Calculated properties

r2SCAN+SOC gives the neutral Pt vacancy (VPt) (site 3 of 3) in InPt3 (C2/m, No. 12) (supercell of 32 atoms, under platinum-rich conditions) (remark: doubtful: it includes the strain energy of another functional's geometry) an E_f of 0.77 eV. r²SCAN predicts that the neutral Tl self-interstitial (Tl_i) in O6SbTeTl (P312, No. 149) (relative to the pure elements, supercell of 27 atoms) has an E_f of 1.07 eV. r²SCAN gives a neutral Sb-on-Ag antisite defect (SbAg) in AgBaPdSb2 (P4/nmm, No. 129) (relative to the pure elements, supercell of 30 atoms) an E_f of 1.03 eV. MACE-MPA-0 (machine-learned potential) gives a neutral vanadium-on-Ta antisite defect in SiTaV (P-62m, No. 189) (relative to the pure elements, supercell of 27 atoms) an E_f of 0.52 eV. PBEsol gives a neutral Au-on-In antisite in PdAuAgIn (P42/mmc) (32-atom cell, from the pure elements) an E_f of 0.46 eV. PBEsol predicts that a neutral Ge-on-Si antisite (next to 4 Si) in SnGe2Si5 (P-42m) (32-atom cell, from the pure elements) has an E_f of 0.01 eV. r2SCAN+rVV10 gives a neutral O interstitial in HfZr3Sb2As2 (P3m1) (32-atom cell, from the pure elements) an E_f of -1.94 eV. PBEsol predicts that the neutral Rh vacancy (VRh) in Ca2GeRhSn (C2/m, No. 12) (relative to the pure elements, supercell of 30 atoms) has an E_f of 2.12 eV. PBEsol predicts that a neutral Cu-on-Si antisite defect (CuSi) (next to 6 Cu and 3 Mg) in CuMgSi (P31m, No. 157) (relative to the pure elements, supercell of 27 atoms) has an E_f of 0.15 eV. HSE06 gives the neutral S vacancy (VS) (next to 1 Mg and 3 Zn) in Mg3S2Te4Zn3 (Cm, No. 8) (relative to the pure elements, supercell of 36 atoms) an E_f of 3.76 eV. r²SCAN predicts that a neutral Ni-on-Bi antisite defect (NiBi) in Bi2NiO8Pt (P2/m, No. 10) (relative to the pure elements, supercell of 24 atoms) has an E_f of 2.25 eV. r2SCAN+D3(BJ)-ATM predicts that a neutral Te-on-S antisite defect (TeS) (next to 3 Bi and 3 Sb) in Bi3S3SbTe3 (Cm, No. 8) (relative to the pure elements, supercell of 30 atoms) has an E_f of 0.63 eV.